Compound; Symmetry; Method; Calculated band gap [eV]; expt.
CsAgCuTaTe4; Pma2; HSE; 1.71; -
SnO2; I-43m; HSE; 4.18; SnO2 (rutile, P42/mnm): band gap = 3.7 eV (0 K)